First-principles data

formula & space group & case & functional & remark & result \\
\hline
the reaction CH3CHCH* → CH3CCH* + H* on Co/Si-terminated CoSi(100) & - & - & RPBE//rev-vdW-DF2 & a much lower path may exist & activation barrier relative to the adsorbed reactant 1.64 eV \\
O vacancy in a stack of amorphous Al$_{2}$O$_{3}$ sandwiched between Mo(110) electrodes, with an excess of 6.2 O per nm² & - & within the amorphous Al$_{2}$O$_{3}$ layer, d = 8.2 Å from the electrode's outermost plane, interface 1, 3 Al neighbours, 8.9×10¹³ cm^-2 & LAK & one site in one model; only metastable here; not checked against measurements & E$_{form}$ (E$_{F}$ = electrode Fermi level, μ referenced to molecular O$_{2}$) 6.82 eV; O scavenging energy, site to electrode interstitial (negative if favorable) 5.80 eV; reaction energy for moving this site's oxygen atom to the nearer interface (negative = exothermic) 2.17 eV \\
dissociation of adsorbed C$_{2}$H$_{4}$ into adsorbed CH$_{2}$CH and adsorbed H on the Si-terminated (021) surface of C49-TiSi$_{2}$ (indexed with a < c < b) & - & - & harmonic transition-state theory on optB88-vdW//rev-vdW-DF2 & the same calculation in rev-vdW-DF2 missed its lab check on barriers & log10 of the forward rate constant in s⁻¹ at 200 °C 4.8; log10 of the forward rate constant in s⁻¹ at 300 °C 6.2; log10 of the forward rate constant in s⁻¹ at 400 °C 7.2; log10 of the backward rate constant in site⁻¹ s⁻¹ at 300 °C and unit coverages 4.7; log10 of the reaction probability per gas-surface collision at 300 °C -1.2 \\
argon–zirconium neutral-atom pair in isolation & - & unrestricted formalism, lowest electronic state obtained & scalar-relativistic CCSD(T) & unlike r2SCAN's & net number of unpaired spins at a separation of 1 Å 0.00; net number of unpaired spins at a separation of 1.2 Å 2; net number of unpaired spins at a separation of 1.3 Å 2; net number of unpaired spins at a separation of 1.4 Å 2; net number of unpaired spins at a separation of 1.5 Å 2; net number of unpaired spins at a separation of 2.2 Å 2 \\
clean Si$_{0.5}$Ge$_{0.5}$(001)-(2×1) strained to Si (−2.0%) & - & reaction GeH4(g) → GeH3* + H* (dissociative adsorption) at the two atoms of one dimer (bare Ge and bare Ge), 2.36 nm² simulation cell & rev-vdW-DF2//r²SCAN+rVV10 & not checked against measurements; one random arrangement of the alloy & binding energy before reaction (negative if bound) -0.29 eV; reaction energy relative to the separated reactants -1.30 eV \\
In$_{5}$RhLa & No. 123 & structure optimized with r2SCAN & r2SCAN & - & areal ballistic conductance for transport normal to the (001) plane 0.342 ×10¹⁵ S/m²; areal ballistic conductance for transport normal to the (100) plane 0.421 ×10¹⁵ S/m²; areal ballistic conductance for transport normal to the (110) plane 0.454 ×10¹⁵ S/m²; areal ballistic conductance for transport normal to the (101) plane 0.411 ×10¹⁵ S/m²; areal ballistic conductance for transport normal to the (111) plane 0.435 ×10¹⁵ S/m² \\
HfCp(NMe2)3 adsorbed on bare Ta(110) & - & 0.81 intact molecules per nm² & vdW-DF2 & - & shortest adsorbate–surface N–Ta distance 2.34 angstrom \\
fcc-Cu(100) with post-deposition-annealed O, 10.8 atoms/nm² placed at random & - & mean over 2 configurations, 102 Å² surface unit cell & r2SCAN & not checked against measurements; some of the deposited atoms didn't stay & fraction of reflected electrons with conserved in-plane wavevector 0.44; R$_{inter}$ (fraction of electrons reflected into another band) 0.00 \\
gas-phase dissociative electron attachment e⁻ + Hf(NMe2)2(OEt) → Hf(NMe2)2 + OEt⁻ & - & - & PBE0-D3(BJ)//ωB97X-D3(BJ) & not checked against measurements & thermochemical threshold E$_{th}$(0 K) 3.42 eV \\
CHCHCCH on Ru(10$\bar{1}$1) & - & - & RPBE//rev-vdW-DF2 & the same calculation in rev-vdW-DF2 missed its lab check & formation energy ΔE$_{f}$ with respect to gaseous CH$_{4}$ and H$_{2}$ 4.50 eV \\
CuCl$_{2}$ surface with (001) orientation & - & reaction Cu(CO)* + 2 Cl* → Cu vacancy + CuCl2(CO)(g) at a top Cu atom (originally bonded to 4 Cl), in-plane supercell area: 1.67 nm2 & rev-vdW-DF2//r²SCAN+rVV10 & not checked against measurements; a lower magnetic state may exist; an electron also moves, which the equation doesn't show; its electronic state is in doubt & desorption energy (E$_{des}$) of the etch product 2.18 eV \\
aqueous conversion of [Sr(C2H4NO2)(H2O)7]⁺ (dodecahedral, singlet, ligand bound by 1 carboxyl O) to [Sr(C2H4NO2)(H2O)6]⁺ (square antiprismatic, singlet, ligand bound by 1 amine N and 1 carboxyl O) & - & balanced by liquid water; ligand, in any protonation state: glycinate & LC-ωPBE-D3(BJ)/SMD//B3LYP-D4 with no outer waters & not checked against measurements & standard Gibbs free energy change at 25 °C -0.7 kJ mol⁻¹ \\